1. Ti2LaBaO5 [P4/mmm], neutral Ti-on-La antisite defect, 36 atoms per supercell: PBEsol+DMFT largest lasting moment of a d shell in the paramagnet 0.683 μB, largest instantaneous moment of a d shell 1.619 μB
2. BaCuCrAs2 [I-4m2]: PBEsol+DMFT largest lasting moment of a d shell in the paramagnet 3.155 μB, largest instantaneous moment of a d shell 3.513 μB
3. MnRhTe, (110) film, about 11 Å thick (on the ordered crystal's own axes), with Cd for the outermost Mn: PBEsol+DMFT largest lasting moment of a d shell in the paramagnet 3.907 μB, largest instantaneous moment of a d shell 4.010 μB
4. Ti3Sc5N8 [R-3m]: PBEsol+DMFT largest lasting moment of a d shell in the paramagnet 0.064 μB, largest instantaneous moment of a d shell 1.368 μB